With LAK on r2SCAN geometries, we obtain for a Ga atom (with a share of the trapped electrons; neighbours O at 1.87, 1.91 and 1.96 Å; nearest metal Zn at 2.45 Å; 3.39 Å from the defect) at an O vacancy (charge 0; the missing O was bonded to 2 In and 1 Ga; nearest metals In at 2.4 Å, In at 2.5 Å, Ga at 3.1 Å, Ga at 3.4 Å and In at 3.5 Å) in InGaZnO4 (amorphous, low density, 5.24 g/cm³) (remark: such values missed their lab check; a learned potential made the glass) a ⁷¹Ga QCC (C_Q) of -24.9 MHz and an electric field gradient asymmetry parameter of 0.70. With r²SCAN, we obtain for a Ga atom (bonded to 5 O; 3.57 Å from the defect) at interstitial H (charge -1; as H on metal; nearest metals Ga at 1.5 Å, Ga at 2.3 Å, Ga at 3.0 Å, Ga at 3.4 Å and Ga at 3.5 Å) in Ga2O3 with an amorphous structure (remark: such values missed their lab check; a learned potential made the glass; usually not the lowest form at this charge; includes a lasting rearrangement of the glass) a ⁷¹Ga QCC (C_Q) of -11.2 MHz and an electric field gradient asymmetry parameter of 0.71.